First-principles data

zinc-blende SiGe [F-43m], N<sub>Si</sub> defect, an ordered alloy, charge 0, spin 1/2, about Td symmetry, nucleus: Ge with 4 Si at 2.40 to 2.43 Å, 4.1 Å from the atom with the most spin, mean of 12 alike by HSE06 hybrid DFT => atomic spin population (Voronoi partitioning) 0.012 electrons, s-orbital spin population in the atom's PAW sphere 0.003 electrons, p-orbital spin population in the atom's PAW sphere 0.004 electrons
hafnium oxide [Pca2<sub>1</sub>], V<sub>O</sub> defect, charge -1, spin 1/2, on the O site with 4 Hf at a mean 2.18 Å, about C1 symmetry, nucleus: Hf with 6 O at 2.05 to 2.23 Å, 3.22 Å from the atom with the most spin by HSE06 hybrid DFT (remark: the electron may be partly the host's own) => atomic spin population (Voronoi partitioning) 0.122 electrons, s-orbital spin population in the atom's PAW sphere 0.001 electrons, p-orbital spin population in the atom's PAW sphere 0.002 electrons, N<sub>d</sub>↑ − N<sub>d</sub>↓ in the atom's PAW sphere 0.082 electrons
gallium phosphide, V<sub>P</sub> defect, charge -2, spin 1/2, about C2 symmetry, nucleus: Ga with 4 P at 2.37 to 2.39 Å, 4.26 Å from the atom with the most spin, mean of 2 alike by PBEsol on HSE06 geometries (remark: this charge is never the stable one) => atomic spin population (Voronoi partitioning) 0.029 electrons
sinoite (disilicon dinitride oxide), V<sub>O</sub>-V<sub>O</sub> pair, charge +1, spin 1/2, about Cs symmetry, nucleus: Si with 1 O at 1.63 Å and 3 N at 1.72 to 1.75 Å, 2.99 Å from the atom with the most spin, mean of 2 alike by PBEsol on HSE06 geometries (remark: this charge is never the stable one) => atomic spin population (Voronoi partitioning) 0.005 electrons